DFT results

Formula & Space group & System & Theory & Remark & Surface energy [J/m2] \\
\hline
Fe1 Ni2 Pt1 (100) & I4/mmm & film 5.5 angstroms in thickness & DFT-HSE06 & doubtful: it includes the strain energy of another functional's geometry & 1.96 \\
Ca1 P1 Zr1 (001) & P4/nmm & film 7.7 angstroms in thickness & DFT-r2SCAN & - & 0.51 \\